First-principles data

We ran transition-state theory on HSE06-D3(BJ)//r2SCAN+rVV10 on tris(dimethylamino)silane adsorbed on a full inhibitor layer of (dimethylamino)trimethylsilane (bound by SiMe3(NMe2) + H* → SiC3H9* + C2H7N; 2.8 per nm²), less one molecule per cell, on amorphous SiO2 with 4.1 OH per nm² (1.45 nm² cell, gas at 10 Pa) (remark: not checked against measurements; one patch of a glass that a learned potential made; the slab has a lower form; with estimated vibrations) and found that its common logarithm of the fraction of sites occupied by the intact molecule at equilibrium at 250 °C, disregarding reactions is -7.8.